Calculated properties

## Pd5Au2Cu [I4/mmm], Pt substituting for Au, 25% Pt
OFR2 results
remark: doubtful: the k-mesh, or the interpolation on it, may be too coarse
electronic density of states near the Fermi level (within about 0.4 eV): 1.105 states/eV per atom

## monoclinic tantalum niobium carbide TaNb2C3 [C2/m, monoclinic], P substituting for C (P_C) (site 1 of 2), 1 in 18
r²SCAN+rVV10 results
electronic density of states near the Fermi level (within about 0.4 eV): 0.336 states/eV per atom

## tetragonal W-Zn-Al compound WZnAl2 [I-4m2, tetragonal], Mo substituting for W (Mo_W), 1 in 9
r2SCAN meta-GGA results
electronic density of states near the Fermi level (within about 0.4 eV): 0.153 states/eV per atom

## tetragonal cobalt selenide Co5Se8 [I-4m2, tetragonal]
DFT-LDA results
electronic density of states near the Fermi level (within about 0.4 eV): 0.753 states/eV per atom

## Cu2Au2In5Sn3 [Fmm2]
r²SCAN+SOC results
electronic density of states near the Fermi level (within about 0.4 eV): 0.313 states/eV per atom

## tetragonal Ag-Al compound AgAl6 [I4/mmm, tetragonal]
DFT (PBEsol) results
electronic density of states near the Fermi level (within about 0.4 eV): 0.334 states/eV per atom

## Cu3Au-type TiPt3
r²SCAN+rVV10 results
electronic density of states near the Fermi level (within about 0.4 eV): 0.668 states/eV per atom

## tetragonal scandium zirconium aluminum carbide Sc2ZrAlC [P4/mmm, tetragonal]
rMS-RPBEl results
electronic density of states near the Fermi level (within about 0.4 eV): 0.390 states/eV per atom

## tetragonal lanthanum zirconium rhodium antimonide La2ZrRh4Sb3 [P-4m2, tetragonal], neutral missing Sb atom (v_Sb) (4-fold site), 30-atom cell
r²SCAN+SOC results
electronic density of states near the Fermi level (within about 0.4 eV): 0.689 states/eV per atom

## tetragonal Cu-Rh-Al compound Cu2RhAl3 [P4/mmm, tetragonal]
rMS-RPBEl results
electronic density of states near the Fermi level (within about 0.4 eV): 0.320 states/eV per atom

## SrRhGeSi2 [I4mm], As substituting for Si, 1 in 10
r2SCAN meta-GGA results
electronic density of states near the Fermi level (within about 0.4 eV): 0.335 states/eV per atom

## tetragonal titanium selenide Ti3Se [I-4, tetragonal]
TM results
electronic density of states near the Fermi level (within about 0.4 eV): 0.845 states/eV per atom

## cubic yttrium tin carbide Y3SnC [Pm-3m, cubic]
DFT-LDA results
electronic density of states near the Fermi level (within about 0.4 eV): 0.426 states/eV per atom

## hexagonal Hf-Ti-Sn compound HfTiSn [P-62m, hexagonal]
HSE06 hybrid DFT results
electronic density of states near the Fermi level (within about 0.4 eV): 0.456 states/eV per atom

## monoclinic zirconium tungsten molybdenum nitride ZrWMoN2 [Cc, monoclinic], neutral missing Zr atom (v_Zr), 30-atom cell
DFT (PBEsol) results
electronic density of states near the Fermi level (within about 0.4 eV): 0.421 states/eV per atom

## triclinic Mo3VS3Te5 [P1, triclinic]
HSE06 hybrid DFT results
electronic density of states near the Fermi level (within about 0.4 eV): 0.226 states/eV per atom